Computed values

At the r2SCAN level, NaReN$_{2}$ (sodium rhenium nitride) (R3m, rhombohedral) shows a magnetic moment per atom of 0.00 μB/atom.
According to rev-vdW-DF2, Lu$_{2}$O$_{2}$ICl (P4/nmm, tetragonal) has a magnetic moment per atom of 0.00 μB/atom.
At the r2SCAN level, Sr$_{3}$LaSb$_{3}$ (strontium lanthanum antimonide) (R3c, rhombohedral) shows a magnetic moment per atom of 0.00 μB/atom.
At the r2SCAN level, intermetallic ZrWRe (Imma, orthorhombic) shows a magnetic moment per atom of 0.00 μB/atom.
At the r2SCAN level, SrInON (P6$_{3}$mc, hexagonal) shows a magnetic moment per atom of 0.00 μB/atom.
According to r2SCAN+rVV10, Y2C2HCl (Cm) has a magnetic moment per atom of 0.00 μB/atom.
At the r2SCAN+rVV10 level, intermetallic K$_{3}$AuCd$_{2}$Sn$_{2}$ (C2/m, monoclinic) shows a magnetic moment per atom of 0.00 μB/atom.
According to r2SCAN, ThOs$_{2}$P$_{2}$ (thorium osmium phosphide) (I4/mmm, tetragonal) has a magnetic moment per atom of 0.00 μB/atom.
According to r2SCAN, Li3Sc(BO3)2 (P312) has a magnetic moment per atom of 0.00 μB/atom.
According to PBE, MgZnO$_{2}$ (magnesium zinc oxide) (I4$_{1}$/amd, tetragonal) has a magnetic moment per atom of 0.00 μB/atom.
At the r2SCAN level, Zr$_{2}$Se$_{2}$S (C2/m, monoclinic) shows a magnetic moment per atom of 0.00 μB/atom.
According to HSE06, NaBF$_{4}$ (I4$_{1}$/a, tetragonal) has a magnetic moment per atom of 0.00 μB/atom.